First-principles data

Task: estimate the PBEsol result for a (001)-oriented slab of cadmium(II) oxide (CdO) (film thickness ~12 Å) (remark: doubtful).
Answer: density of states within about 0.2 eV of the Fermi energy 0.059 states/eV per atom

Task: estimate the MS2 result for a substitutional phosphorus impurity at the sulfur site in spinel copper cobalt sulfide (with 12.5% phosphorus).
Answer: density of states within about 0.4 eV of the Fermi energy 0.412 states/eV per atom

Task: estimate the r²SCAN result for hafnium zirconium niobium nitride (HfZrNbN3) (space group I4mm).
Answer: density of states within about 0.2 eV of the Fermi energy 0.357 states/eV per atom

Q: What does PBEsol give for the (1 1 0) surface plane of Mn2FeNi intermetallic (space group P4mm) (t_film = 3.5 Å)?
A: The density of states within about 0.2 eV of the Fermi energy is 0.892 states/eV per atom, the near-EF spin polarization is -35.40 % and the largest local spin magnetic moment μ_spin is 3.413 μ_B.

Task: estimate the SevenNet-l3i5 (machine-learned potential) result for IrCoGeSi(0 0 1) surface (space group P2_1) (t_film = 9.6 Å).
Answer: surface energy 1.33 J/m^2

Task: estimate the PBE+D3(BJ) result for rock-salt lithium chloride(0 0 1) surface (t_film = 7.6 Å).
Answer: surface energy 0.40 J/m^2

Q: What does PBE give for the (1 0 0) surface plane of niobium tungsten oxide (NbWO4) (space group Cmmm) (t_film = 3.5 Å)?
A: The avg. NN distance rNN is 1.959 Å, the slab thickness between the outermost nuclei is 2.648 Å and the smallest interatomic separation is 1.926 Å.

Q: What does PBEsol give for HfSn intermetallic (space group P2_13)?
A: The lattice parameter along the a axis is 5.598 Å, the mass density is 11.25 g cm⁻³, the avg. NN distance rNN is 2.909 Å and the smallest interatomic separation is 2.909 Å.
As measured, it has a = 5.594 Å (FeSi type (B20)).

Q: What does r²SCAN give for the (0 1 0) surface plane of lead cadmium sulfide (PbCd4S5) (space group C2/m) (t_film = 5.8 Å)?
A: The avg. NN distance rNN is 2.662 Å, the slab thickness between the outermost nuclei is 4.059 Å and the smallest interatomic separation is 2.594 Å.

Q: What does PBE give for a freestanding sheet of ordered In0.5Ga0.5Te?
A: The ionization potential (IP) is 5.34 eV.

Q: What does PBE give for the (001) surface of tetragonal WSi2 (space group I4/mmm) (11.8 Å film)?
A: The surface energy is 2.50 J/m^2.

Task: estimate the LDA result for zirconium nitride (Zr3N2) (space group R-3c).
Answer: density of states within about 0.2 eV of the Fermi energy 0.417 states/eV per atom

Q: What does PBEsol give for LiBGeO4(1 0 0) surface (space group I-4) (t_film = 11.3 Å)?
A: The avg. NN distance rNN is 1.574 Å, the slab thickness between the outermost nuclei is 10.37 Å and the smallest interatomic separation is 1.439 Å.

Task: estimate the r²SCAN result for CrGaS2Br2 (space group Pmm2).
Answer: largest local spin magnetic moment μ_spin 2.794 μ_B

Q: What does MACE-MPA-0+D3(BJ) (machine-learned potential) give for the (001) surface of AlAs (space group Pa-3) (7.0 Å film)?
A: The surface energy is 0.62 J/m^2.

Q: What does r²SCAN give for a freestanding sheet of Bi2OS2?
A: The electron affinity (EA) is 3.22 eV.